Computed values

When H at the Cu(111)/β-Si3N4(0001) coincidence interface (most stable interstitial site, one solute atom per 0.50 nm², matched at 9:1 surface cells, rotated by 0°, Si3N4 strained by -0.3% and -0.3%) is calculated with r²SCAN (remark: not checked against measurements; an idealized interface, with no sites tried inside the Si3N4), the impurity segregation energy, bulk Cu interstitial site as zero (negative = exothermic segregation) is -0.46 eV.

We ran r²SCAN on O impurity at the Sigma 11 (113) symmetric tilt boundary about [1-10] in fcc Cu (one solute atom per 0.85 nm²) (remark: this method missed its lab check) and found that its E_seg,min (from a bulk Cu interstitial site, negative if bound) is -0.69 eV.